Computed values

With r²SCAN+U, we obtain for Ca2FeRhO6 [P21/c] a D_calc of 4.95 g/cc and a formation energy with respect to competing phases of 6 meV/atom. With r²SCAN, we obtain for Ca5Al2Si3O14 [P1, triclinic] a D_calc of 2.89 g/cc, a formation energy with respect to competing phases of 66 meV/atom and an energy of cohesion of 6.23 eV/atom. Calculations on La3Al5TaO14 [C2, monoclinic] with r²SCAN yield an average volume per atom of 12.7 A^3/atom. With AFQMC on cohesion (against r²SCAN+rVV10), we obtain for SrMg2P2 [P-3m1, trigonal] an auxiliary-field quantum Monte Carlo correction to the cohesive energy of -0.18 eV/atom. Calculations on the (31-2) surface plane of AgBi5S8 [C2/m, monoclinic] with r²SCAN yield an ionization potential of 4.73 eV. With r²SCAN, we obtain for Zr2Fe3Si [P63/mmc, hexagonal] an average volume per atom of 14.6 A^3/atom. With r²SCAN, we obtain for Ti5In4Al [P4/mmm] (remark: the magnetic order is undecided) a largest local moment of 0.90 μB, a μ_0M_s of 0.00 T, a magnitude of the spin polarization at the Fermi level of 0.00 % and an energy change from FM to the most stable non-FM ordering of -4 meV per magnetic atom. Calculations on Cs2Ba2O3 [P21/c] with r²SCAN yield a net magnetization of 0.00 μB per atom.